formula  space group  case  theory  remark  result
amorphous oxide with a metal composition of In:Ga:Zn = 5:1:6  -  O atom (bonded to 2 In, 1 Ga and 1 Zn; 2.85 Å from the defect) at interstitial H (charge -1; as H on metal; nearest metals Zn at 1.7 Å, In at 2.0 Å, In at 2.6 Å, Zn at 3.0 Å and Ga at 3.1 Å)  r2SCAN  not checked against measurements; a learned potential made the glass; usually not the lowest form at this charge; without the cell's charged background, about 0.2 eV higher per unit of positive charge; with the core hole its sign may differ  ΔEB(O 1s, initial state) with respect to the pristine-film O average 0.79 eV; O 1s binding energy shift without final-state effects, relative to the same atom in the absence of the defect 0.17 eV
amorphous InGaZnO4  -  O atom (bonded to 2 In and 2 Ga; 3.41 Å from the defect) at an O vacancy (charge +2; the missing O was bonded to 2 In and 1 Zn; nearest metals Zn at 2.1 Å, In at 2.2 Å, In at 2.4 Å, Ga at 3.1 Å and Ga at 3.4 Å)  HSE06 on r²SCAN geometries  such values missed their lab check; a learned potential made the glass; the sign means little, as η is near 1  ¹⁷O quadrupolar coupling constant C_Q 2.98 MHz
gaseous GeH2Ph⁻  -  singlet, anion of: dihydrido(phenyl)germanium  ωB97X-D3(BJ)  -  net atomic charge of germanium in the Hirshfeld scheme -0.26 e; Hirshfeld charge on each terminal H atom bonded to the central Ge -0.15 e; Hirshfeld charge on the phenyl ligand -0.43 e
gaseous CaS  -  name: calcium monosulfide  ωB97M-V//ωB97X-D3(BJ)  not checked against measurements  first vertical ionization energy 6.81 eV; adiabatic ionisation energy 6.60 eV; EA_vert 1.20 eV; electron affinity (adiabatic) 1.31 eV; vertical photodetachment energy of the anion 1.34 eV
NiSi  Pnma, No. 62  substrate-free layer, 0.56 nm thick, parallel to the (001) plane, 8 atomic layers thick, terminated on each side by Si 0.59 Å above the next Ni plane before relaxation, current in the [010] direction at 300 K  RPBE on rescaled r²SCAN geometries  not checked against measurements; a slightly lower magnetic state may exist  width-normalised Sharvin conductance GSh/W 6.56 G₀/nm; G_ballistic/A 0.898 ×10¹⁵ S/m²; specific ballistic conductance (G/A) divided by its bulk value 1.60; CRTA conductivity divided by the bulk value at identical τ 1.40
perovskite (SrTiO₃)_4 cell with 1 O missing and Er occupying 2 of the Ti positions  -  lowest-energy ordering sampled, stress-free Pm structure, pseudocubic axes labeled so that a ≤ b ≤ c  PBEsol on r²SCAN+rVV10 geometries  this method missed its lab check  optical dielectric constant ε_opt (E ∥ a) 4.51; relative permittivity at optical frequencies for E ∥ b 4.63; high-frequency dielectric constant along c 4.17
reaction MoO(Cp)* → Mo(Cp)* + O* on Mo(321)  -  -  r²SCAN+rVV10//rev-vdW-DF2  the same calculation in rev-vdW-DF2 missed its lab check  forward barrier Ea,fwd, referenced to the adsorbed reactant 0.46 eV
Cu(111) (clean surface)  -  reaction AlMe2(OiPr) → C5H12AlO* + H* (by C-H scission; AlMe2(OiPr) = isopropoxodimethylaluminium) at a full inhibitor layer of acetic acid (bound by AcOH → C2H3O2* + ½ H2; 6.7 per nm²), in-plane cell area 1.48 nm²  rev-vdW-DF2//r²SCAN+rVV10  not checked against measurements; the inhibitors move aside, over an unknown barrier  ETS − E(separated reactants) 1.40 eV; ETS − EIS, with the adsorbed state as initial state (IS) 1.82 eV; transition-state energy difference between the inhibited and uninhibited surfaces (inhibited − uninhibited, each at its best site) 1.75 eV; reaction energy before product desorption, relative to the separated reactants 0.71 eV
the gas-phase dissociation CuCp(thf)⁻ (in loosely held pieces) → Cu(thf) + Cp⁻  -  thf: tetrahydrofuran  ωB97M-V//ωB97X-D3(BJ)  not checked against measurements; the ion is at best metastable; a dipole-bound anion wouldn't show in this basis  energy of dissociation at 0 K 1.28 eV
aminated monoclinic HfO₂ (001), bearing 3.8 bridging NH₂ per nm² and 3.8 bridging OH per nm²  -  etch step *Hf + *NH2 + HCl(g) + H2O(g) → *Hf-Cl + H2O(g) + NH3(g) (HCl turning NH2 into NH3, with H2O as the proton's relay), 1.06 nm² slab cell  ωB97M-V//r²SCAN+rVV10  not checked against measurements; a barrierless path may exist; a lower path may exist; the barrier may be largely the molecule's release from another site; the surface is metastable, as it has a lower form  forward activation barrier starting from the adsorbed reactant 0.56 eV; transition-state energy vs. reactants at infinite separation -0.59 eV; activation energy of the reverse reaction, measured from the adsorbed products 1.23 eV
Se–Y pair (neutral atoms, isolated)  -  spin-polarized (unrestricted), lowest state found  scalar-relativistic r²SCAN  -  2M_S at R = 1.3 Å 3; 2M_S at R = 1.4 Å 3; 2M_S at R = 1.5 Å 3; 2M_S at R = 1.6 Å 1; 2M_S at R = 1.8 Å 1; 2M_S at R = 2 Å 1
Al grown pseudomorphically on Nb(110)  -  -  r²SCAN+rVV10  this method missed its lab check on wetting  film growth energy per atom for ML 1 with unstrained bulk metal as the reference (negative sign = wetting) -0.75 eV; energy cost per atom of growing monolayer 2 from strain-free bulk metal -0.05 eV; energy cost per atom of growing monolayer 3 from strain-free bulk metal 0.06 eV; energy per unit area to cover the bare substrate with one monolayer taken from the bulk metal -1.57 J/m²; binding energy per atom of the first monolayer relative to free atoms (positive = bound) 4.49 eV; burial energy per atom of the first monolayer, below the substrate's top layer 0.53 eV
In-Zn-O in the amorphous phase (In:Zn at. ratio 1:3)  -  Zn atom (with a share of the trapped electrons; neighbours O at 2.00, 2.03 and 2.10 Å; nearest metal Zn at 2.52 Å; 2.41 Å from the defect) at interstitial H (charge -1; as a hydroxyl; nearest metals Zn at 2.2 Å, Zn at 2.4 Å, Zn at 2.4 Å, Zn at 2.4 Å and Zn at 2.4 Å)  r2SCAN  a learned potential made the glass; it may ionize in a larger cell; metals trap two of the electrons, and in HSE06 such forms are almost never as stable as charge +1  sphere-projected s population difference for the same atom (defective minus defect-free) 0.09
(112̄0) 180° domain wall in R3c LiNbO₃  -  Y wall, both axes perpendicular to the polar direction strained by +1%  r²SCAN+rVV10  -  wall thickness 2ξ for a tanh profile 2.6 Å
Hf₂Si  I4/mcm, No. 140  random distribution of silicon vacancies, 6.2 defects per 100 lattice sites, i.e. 19% of the Si sublattice, static lattice, directionally averaged  LDA + Kubo-Greenwood on PBEsol geometries  not checked against measurements  residual (zero-temperature) resistivity 98.9 μΩ-cm; residual resistivity per unit defect concentration 16 μΩ cm per % of sites
SiBr2CH3 adsorbed on Si-terminated NbSi2(10-12)  -  -  rev-vdW-DF2  this method missed its lab check; some starts fell apart, so it may be short-lived  formation energy ΔEf with respect to gaseous CH₄, SiH₄, HBr and H₂ -2.43 eV